DFT results

With r2SCAN+rVV10, we obtain for triclinic NaSn(SO4)F in P-1 an average volume per atom of 14.0 Å³ per atom.
With r2SCAN+rVV10, we obtain for triclinic Na2PdP2O7 in P-1 a formation enthalpy of -2.07 eV atom⁻¹.
Calculations on monoclinic CsHf(OH)5 in Cm with HSE06 yield a calculated E_g of 6.44 eV.
With r²SCAN, we obtain for ThPd2Si2 in I4/mmm a bulk resistivity at room temperature of 18.0 uOhm cm.